First-principles data

With LAK on r2SCAN geometries, we obtain for an O atom (neighbours Ga at 1.83 Å (which has 4 O), Zn at 1.91 Å (4 O), Zn at 1.94 Å (3 O); 3.03 Å from the defect) at an O vacancy (charge 0; the missing O was bonded to 1 Ga and 2 Zn; nearest metals Ga at 1.5 Å, Zn at 1.6 Å, Zn at 1.8 Å, Zn at 2.9 Å and Zn at 3.8 Å) in Ga-Zn-O in the amorphous phase (Ga:Zn at. ratio 1:1) (remark: such values missed their lab check; a learned potential made the glass) a NQCC C_Q for ¹⁷O of 5.03 MHz and a η$_Q$ of 0.80.
With HSE06 on r2SCAN geometries, we obtain for an O atom (bonded to 3 In and 1 Zn; 2.90 Å from the defect) at interstitial H (charge +1; as a hydroxyl; nearest metals Ga at 2.5 Å, In at 2.6 Å, In at 2.7 Å, In at 2.8 Å and In at 2.8 Å) in amorphous In-Ga-Zn-O (In:Ga:Zn = 3:2:1) (remark: such values missed their lab check; a learned potential made the glass) a NQCC C_Q for ¹⁷O of 1.18 MHz.
Calculations on a single Sb adatom at a triangular-microfacet step edge (B step) on the (0001) face of Ru with transition-state theory on PBEsol (remark: the same calculation in r2SCAN+rVV10 missed its lab check on barriers) yield an intralayer hop rate per path on the terrace, 25 °C of 2.3e+08 s⁻¹, an intralayer hop rate per path on the terrace, 100 °C of 1.4e+09 s⁻¹, an intralayer hop rate per path on the terrace, 250 °C of 1.1e+10 s⁻¹ and an intralayer hop rate per path on the terrace, 400 °C of 3.4e+10 s⁻¹.
With rev-vdW-DF2, we obtain for scission of surface-bound CHCHCH into surface-bound C$_2$H$_2$ and CH on Ir(100) (remark: not checked against measurements) a reaction energy with each species adsorbed separately of -0.63 eV.
Calculations on Si on Ge's site next to a vacancy of O in rutile GeO2 in P42/mnm (charge +1, spin 1/2, about C2v symmetry, nucleus: O with 3 Ge at 1.88 to 1.90 Å, 1.9 Å from the atom with the most spin, mean of 4 alike) with HSE06 (remark: this charge is never the stable one) yield an isotropic ¹⁷O hyperfine constant A$_{iso}$ of -47.9 MHz, an A$_{dip}$(¹⁷O) (A∥ = A$_{iso}$ + 2A_dip) of -5.21 MHz, a ¹⁷O nuclear quadrupole coupling e²Qq/h of 8.03 MHz, a quadrupolar asymmetry parameter η$_Q$ of 0.22, a site spin magnetisation (Voronoi-cell integration) of 0.040 electrons and a net s-electron spin within the atom's projector augmented-wave sphere of 0.005 electrons.
With harmonic transition-state theory on r2SCAN+rVV10//rev-vdW-DF2, we obtain for bond scission in SiI$_3$CH$_3$* to give CH$_3$* and SiI$_3$* on ZrSi$_2$(021) with Si termination (axis convention c < a < b) (remark: the same calculation in rev-vdW-DF2 missed its lab check on barriers; the path may rise further; only an estimate, as no saddle converged; further bonds break past the saddle) a log10 of the forward rate constant in s⁻¹ at 200 °C of 10.1, a log10 of the forward rate constant in s⁻¹ at 300 °C of 10.6, a log10 of the forward rate constant in s⁻¹ at 400 °C of 10.9, a log10 of the backward rate constant in site⁻¹ s⁻¹ at 300 °C and unit coverages of -1.1 and a log10 of the reaction probability per gas-surface collision at 300 °C of -0.7.
With PBEsol on HSE06 geometries, we obtain for a Hf-for-Al substitution adjacent to a N-for-O substitution in α-Al$_2$O$_3$ in R-3c, #167 (charge +1, spin 1/2, about C1 symmetry, nucleus: O with 4 Al at 1.85 to 2.02 Å, 2.62 Å from the atom with the most spin) an isotropic ¹⁷O hyperfine constant A$_{iso}$ of -10.8 MHz, an A$_{dip}$(¹⁷O) (A∥ = A$_{iso}$ + 2A_dip) of -9.76 MHz, a ¹⁷O nuclear quadrupole coupling e²Qq/h of 2.15 MHz and a site spin magnetisation (Voronoi-cell integration) of 0.059 electrons.
Calculations on the reaction AlMe3 → AlMe2* + Me* (dissociative adsorption) on bare Ge(100), with buckled dimers (p(2×2)) (1.28 nm² cell) with HSE06-D3(BJ)//r2SCAN+rVV10 (remark: not checked against measurements; a more strongly bound state lies off this path) yield an adsorption energy before reaction, E(adsorbed) − E(separated) of -0.68 eV.